Simulation summary

1. C11H11CuN3O8 (space group P-1): DFT-HSE06 calculated bandgap 3.00 eV
2. NpCs2Br4F2 (space group C2/m): DFT-HSE06 calculated bandgap 3.18 eV
3. InClF2 (space group P42/mnm): DFT-HSE06 calculated bandgap 4.29 eV
4. elpasolite GaNaRb2F6: DFT-r2SCAN calculated bandgap 7.27 eV
5. LiH2PO2 (space group C2/m): DFT-HSE06 calculated bandgap 6.74 eV
6. CuRh2W (space group Pmmn): DFT-r2SCAN calculated bandgap 0.00 eV
7. SnRuFeHf (space group F-43m): DFT-HSE06 calculated bandgap 0.35 eV
8. Al3RuBa (space group Pm-3m): DFT-r2SCAN calculated bandgap 0.00 eV
9. HfNaCsS3 (space group Cmcm): DFT-HSE06 calculated bandgap 2.93 eV
10. Cr3GaN (space group P-4m2): DFT-r2SCAN calculated bandgap 0.00 eV
11. KZnSeF (space group P63mc): DFT-HSE06 calculated bandgap 3.16 eV
12. TiAuIn (space group F-43m): DFT-HSE06 calculated bandgap 0.71 eV